* Ti5In2Bi (I4/mmm), (100) surface, 10.4 Å film: HISS (remark: doubtful: it includes the strain energy of another functional's geometry) γ_surf 1.53 J/m^2
* YScCS (R3m, rhombohedral), (11-20) face, 7.1 Å film: r2SCAN+D3(BJ)-ATM γ_surf 1.81 J/m^2
* RuNi2Cu (R3m), (11-20) surface, 7.7 Å film: DFT-PBEsol γ_surf 2.56 J/m^2
* yttrium niobium oxide (YNbO4) (P2/c, monoclinic), (010) face, 10.8 Å film: DFT-PBEsol γ_surf 1.44 J/m^2